First-principles data

When Al₄CO₄ (Cmc2₁) is calculated with r2SCAN, the wavenumber of the highest-lying longitudinal polar phonon is 954 cm⁻¹. We ran PBEsol+U on wolframite WNiO₄ and found that its wavenumber of the highest-lying longitudinal polar phonon is 885 cm⁻¹. We ran r2SCAN and r2SCAN+rVV10 on ScBiTe₃ (R3m) and found that its wavenumber of the highest-lying longitudinal polar phonon is 243 cm⁻¹. When RuGaO₄ (P2₁/c) is calculated with r2SCAN and PBEsol+U, the wavenumber of the highest-lying longitudinal polar phonon is 729 cm⁻¹. When alpha-Mo₃Bi₂O₁₂ is calculated with r2SCAN, the wavenumber of the highest-lying longitudinal polar phonon is 981 cm⁻¹. When HoTlSe₂ (R3̄m) is calculated with r2SCAN and r2SCAN+rVV10, the wavenumber of the highest-lying longitudinal polar phonon is 200 cm⁻¹. When CaV2O4 (P21/m) is calculated with r2SCAN+U and HSE06, the wavenumber of the highest-lying longitudinal polar phonon is 699 cm⁻¹. We ran r2SCAN on CdBa₂B₆O₁₂ (R3̄) and found that its wavenumber of the highest-lying longitudinal polar phonon is 1520 cm⁻¹. We ran r2SCAN on AlTa₃P₆O₂₄ (R3) and found that its wavenumber of the highest-lying longitudinal polar phonon is 1335 cm⁻¹. We ran r2SCAN on BaNH₁₁B₂ (Pnma) and found that its wavenumber of the highest-lying longitudinal polar phonon is 3574 cm⁻¹. We ran r2SCAN and r2SCAN+rVV10 on Cu2In2Te3S (C2) and found that its wavenumber of the highest-lying longitudinal polar phonon is 297 cm⁻¹. Experiment gives AlAs (F-43m) a zone-centre LO phonon of 12.1 THz (cubic). When AlAs is calculated with r2SCAN, the wavenumber of the highest-lying longitudinal polar phonon is 399 cm⁻¹.